In2Ga2PSb3 in Cm, at 6 GPa / DFT-LDA / calculated minimum direct band gap: 0.473 eV
Ni6 Sc4 Ti1 V1 in C2/m / r2SCAN+rVV10 / heat of formation: -0.38 eV per atom